Calculated properties

acid dissociation [Mn(CH2N5)(H2O)5]⁺ ⇌ [Mn(CH2N5)(OH)(H2O)4] + H⁺ in water, ligand, in any protonation state: 5-aminotetrazolate
functional: ωB97M-V/C-PCM//B3LYP-D4 with no outer waters and a literature proton hydration energy
remark: the same calculation in ωB97M-V/SMD missed its lab check
pKa at 25 °C: 10.0